Computed values

reaction Mo((CH3)3CN)2(N(CH3)2)2* → Mo((CH3)3CN)2(CH3NCH2)(N(CH3)2)* + H* on Mo(110) precovered with 1.1 (CH3)3CN per nm², 1.75 nm² of surface per periodic cell by harmonic transition-state theory on rev-vdW-DF2 (remark: this method missed its lab check on clean surfaces' barriers; an adsorbed state may be short-lived; may be too fast, as any rise to the separated fragments isn't counted) => log10 kf(200 °C) in s⁻¹ 10.2, log10 kf(300 °C) in s⁻¹ 10.7, log10 kf(400 °C) in s⁻¹ 11.1
surface reaction SiH2OH_ads → SiHOH_ads + H_ads on single-crystal Ru(10-11) by harmonic transition-state theory on rev-vdW-DF2 (remark: this method missed its lab check on barriers; the barrier may be far too high, as the path may not begin at the reactant's lowest pose) => log10 kf(200 °C) in s⁻¹ 7.4, log10 kf(300 °C) in s⁻¹ 8.3, log10 kf(400 °C) in s⁻¹ 8.9, lg(k_rev/s⁻¹) at 300 °C, site-normalised, unit coverages 5.4
scission of surface-bound CH3N(C)CH2 into surface-bound CH3NC and CH2 on Ir(111) by harmonic transition-state theory on optB88-vdW//rev-vdW-DF2 (remark: the same calculation in rev-vdW-DF2 missed its lab check on barriers; the barrier may be too low, as DFT didn't follow the whole path) => log10 kf(200 °C) in s⁻¹ 6.4, log10 kf(300 °C) in s⁻¹ 7.7, log10 kf(400 °C) in s⁻¹ 8.7, lg(k_rev/s⁻¹) at 300 °C, site-normalised, unit coverages 4.0